SnCoCuAg (Pmmm) (sheared by +3% between the [010] and [100] axes) was studied in HSE06, where its lowest optical phonon at the zone centre (negative if imaginary) equals 72.62 cm⁻¹.